Computed values

InAs (F-43m) with Al on 6.25% of the In sites (1.1×10²¹ cm⁻³), periodic array of neutral dopants, at the undoped r2SCAN+rVV10 lattice, no spin-orbit coupling
functional: HSE06 on r²SCAN geometries
remark: not checked against measurements
ΔE_VBM (doped minus undoped, host cores aligned): -0.041 eV
unfolded weight at the valence band edge E_v: 97 %
Al character of the VBM: 0.6 %
conduction-band shift ΔE_c relative to the undoped crystal, aligned at the host cores: 0.017 eV
remaining spectral weight at the bottom of the conduction band: 100 %
Al character at the bottom of the conduction band: 2.2 %

Ge (Fd-3m) with Si on 1.56% of the Ge sites (6.8×10²⁰ cm⁻³), periodic array of neutral dopants, at the undoped r2SCAN lattice, no spin-orbit coupling, conduction band edge taken at L
functional: LAK on r²SCAN geometries
remark: not checked against measurements
ΔE_VBM (doped minus undoped, host cores aligned): -0.011 eV
unfolded weight at the valence band edge E_v: 100 %
Si character of the VBM: 1.0 %
conduction-band shift ΔE_c relative to the undoped crystal, aligned at the host cores: 0.002 eV
remaining spectral weight at the bottom of the conduction band: 100 %
Si character at the bottom of the conduction band: 0.9 %

Zn-site-doped ZnO (P63mc, [Sn]/([Sn]+[Zn]) = 6.25%, N_Sn = 2.6×10²¹ cm⁻³), periodic dopants in charge state q = 0, undoped lattice parameters from r2SCAN, w/o SOC
functional: TASK on r²SCAN geometries
remark: not checked against measurements
ΔE_VBM (doped minus undoped, host cores aligned): 0.082 eV
unfolded weight at the valence band edge E_v: 75 %
Sn character of the VBM: 0.0 %

SiGe:C (F-43m, N_C = 3.7×10²⁰ cm⁻³, 1.56% of Ge sites), non-SOC calculation, ordered alloy host at its undoped r2SCAN lattice constants, periodic neutral impurity array
functional: DFT-r2SCAN
remark: not checked against measurements
ΔE_VBM (doped minus undoped, host cores aligned): -0.008 eV
unfolded weight at the valence band edge E_v: 98 %
C character of the VBM: 0.5 %
conduction-band shift ΔE_c relative to the undoped crystal, aligned at the host cores: -0.028 eV
remaining spectral weight at the bottom of the conduction band: 92 %
C character at the bottom of the conduction band: 1.3 %

SiGe:Ga (F-43m, N_Ga = 3.7×10²⁰ cm⁻³, 1.56% of Ge sites), non-SOC calculation, ordered alloy host at its undoped r2SCAN lattice constants, periodic neutral impurity array
functional: DFT-r2SCAN
remark: not checked against measurements
ΔE_VBM (doped minus undoped, host cores aligned): 0.063 eV
unfolded weight at the valence band edge E_v: 97 %
Ga character of the VBM: 2.4 %
conduction-band shift ΔE_c relative to the undoped crystal, aligned at the host cores: 0.028 eV
remaining spectral weight at the bottom of the conduction band: 99 %
Ga character at the bottom of the conduction band: 0.4 %

SiC (polytype 3C, space group F-43m, dopant Sn, Si-site dopant occupancy 3.12%, concentration 1.5×10²¹ cm⁻³), periodic dopants in charge state q = 0, undoped lattice parameters from r2SCAN, w/o SOC
functional: HSE06 on r²SCAN geometries
remark: not checked against measurements
ΔE_VBM (doped minus undoped, host cores aligned): 0.018 eV
unfolded weight at the valence band edge E_v: 94 %
Sn character of the VBM: 3.1 %
conduction-band shift ΔE_c relative to the undoped crystal, aligned at the host cores: 0.013 eV
remaining spectral weight at the bottom of the conduction band: 98 %
Sn character at the bottom of the conduction band: 4.2 %

O-site-doped ZnO (P63mc, [F]/([F]+[O]) = 2.78%, N_F = 1.2×10²¹ cm⁻³), periodic dopants in charge state q = 0, undoped lattice parameters from r2SCAN, w/o SOC
functional: LAK on r²SCAN geometries
remark: not checked against measurements
ΔE_VBM (doped minus undoped, host cores aligned): -0.019 eV
unfolded weight at the valence band edge E_v: 92 %
F character of the VBM: 0.1 %
conduction-band shift ΔE_c relative to the undoped crystal, aligned at the host cores: -0.079 eV
remaining spectral weight at the bottom of the conduction band: 99 %
F character at the bottom of the conduction band: 0.7 %

heavily doped InGaZnO4 (R3m) in which 3.1×10²¹ scandium atoms per cm³ replace 25% of the gallium atoms, crystalline, Ga and Zn in distinct layers, ordered neutral dopants, lattice constants fixed at pristine r2SCAN values, SOC neglected
functional: DFT-r2SCAN
remark: not checked against measurements
ΔE_VBM (doped minus undoped, host cores aligned): -0.004 eV
unfolded weight at the valence band edge E_v: 98 %
Sc character of the VBM: 0.6 %
conduction-band shift ΔE_c relative to the undoped crystal, aligned at the host cores: 0.247 eV
remaining spectral weight at the bottom of the conduction band: 93 %
Sc character at the bottom of the conduction band: 1.6 %